{"compound": "ZnCu2O4", "space_group": "I41/amd, no. 141", "method": "the study of doping limits (r2SCAN, against HSE06's band edges)", "n-type doping limit (E_CBM − EF) [eV]": -0.309, "p-type pinning level E_pin − E_VBM [eV]": 0.38}
{"compound": "AlCd2AgTe4", "space_group": "I-42m, no. 121", "method": "the study of doping limits (r2SCAN+rVV10, against HSE06's band edges)", "n-type doping limit (E_CBM − EF) [eV]": 0.66, "p-type pinning level E_pin − E_VBM [eV]": 0.37}
{"compound": "defect chalcopyrite cadmium gallium selenide", "method": "the study of doping limits (r2SCAN, against HSE06's band edges)", "n-type doping limit (E_CBM − EF) [eV]": 0.131, "p-type pinning level E_pin − E_VBM [eV]": 0.64}
{"compound": "B8 barium oxide", "method": "the study of doping limits (r2SCAN, against HSE06's band edges)", "n-type doping limit (E_CBM − EF) [eV]": -0.38, "p-type pinning level E_pin − E_VBM [eV]": 0.21}
{"compound": "copper zinc silicon selenide", "space_group": "Pmn21, no. 31", "method": "the study of doping limits (r2SCAN, against HSE06's band edges)", "n-type doping limit (E_CBM − EF) [eV]": 1.05, "p-type pinning level E_pin − E_VBM [eV]": 0.03, "higher of the two doping limits, each measured into the gap from its band edge [eV]": 1.05}
{"compound": "SnZnLi2Te4", "space_group": "I-42m, no. 121", "method": "the study of doping limits (r2SCAN+rVV10, against HSE06's band edges)", "n-type doping limit (E_CBM − EF) [eV]": 0.24, "p-type pinning level E_pin − E_VBM [eV]": 0.56}
{"compound": "Sc2CaTe4", "space_group": "P2/m, no. 10", "method": "the study of doping limits (r2SCAN+rVV10, against HSE06's band edges)", "n-type doping limit (E_CBM − EF) [eV]": -0.13, "p-type pinning level E_pin − E_VBM [eV]": -0.06}
{"compound": "AgHg2InS4", "space_group": "Cm", "method": "the study of doping limits (r2SCAN+rVV10, against HSE06's band edges)", "n-type doping limit (E_CBM − EF) [eV]": -0.12, "p-type pinning level E_pin − E_VBM [eV]": 0.51}
{"compound": "Pr2Sn2O7", "space_group": "Fd-3m", "method": "the study of doping limits (r2SCAN, against HSE06's band edges)", "n-type doping limit (E_CBM − EF) [eV]": -0.044, "p-type pinning level E_pin − E_VBM [eV]": 1.02}
{"compound": "MoErO4Cl", "space_group": "C2/m, no. 12", "method": "the study of doping limits (r2SCAN, against HSE06's band edges)", "n-type doping limit (E_CBM − EF) [eV]": 0.00, "p-type pinning level E_pin − E_VBM [eV]": 0.86}
{"compound": "silicon monoselenide", "space_group": "Cmc21, no. 36", "method": "the study of doping limits (r2SCAN+rVV10, against HSE06's band edges)", "n-type doping limit (E_CBM − EF) [eV]": -0.305, "p-type pinning level E_pin − E_VBM [eV]": -1.34}
{"compound": "In2SnTe", "space_group": "I-42d", "method": "the study of doping limits (r2SCAN, against HSE06's band edges)", "n-type doping limit (E_CBM − EF) [eV]": -0.53, "p-type pinning level E_pin − E_VBM [eV]": 0.11}
{"compound": "ordered Hg0.5Cd0.5Te", "space_group": "R3m, no. 160", "method": "the study of doping limits (r2SCAN, against HSE06's band edges)", "n-type doping limit (E_CBM − EF) [eV]": -0.60, "p-type pinning level E_pin − E_VBM [eV]": -0.22}
{"compound": "AlS2H", "space_group": "Cmc21, no. 36", "method": "the study of doping limits (r2SCAN+rVV10, against HSE06's band edges)", "n-type doping limit (E_CBM − EF) [eV]": 0.98, "p-type pinning level E_pin − E_VBM [eV]": 0.08}
{"compound": "RbCu3S2", "space_group": "C2/m", "method": "the study of doping limits (r2SCAN+rVV10, against HSE06's band edges)", "n-type doping limit (E_CBM − EF) [eV]": 0.88, "p-type pinning level E_pin − E_VBM [eV]": -0.77}
{"compound": "V2O5", "space_group": "Pnma", "method": "the study of doping limits (r2SCAN+rVV10, against HSE06's band edges)", "n-type doping limit (E_CBM − EF) [eV]": -0.26, "p-type pinning level E_pin − E_VBM [eV]": 1.93}